Task: estimate the optB88-vdW result for AcKSe2 (space group R-3m).
Answer: volume 34 Å³/atom

Task: estimate the MACE-MPA-0 (machine-learned potential) result for rhombohedral Cd4 S1 Se1 Te2 (space group R3m).
Answer: volume 32 Å³/atom

Task: estimate the r2SCAN result for trigonal Ga$_4$B$_2$As$_3$Sb$_3$ (space group P3m1) ((0001) biaxial strain, ε = +1.5%).
Answer: volume 23 Å³/atom

Task: estimate the HSE06 result for cubic Ba$_2$AlTaO$_6$ (space group Fm-3m).
Answer: volume 13 Å³/atom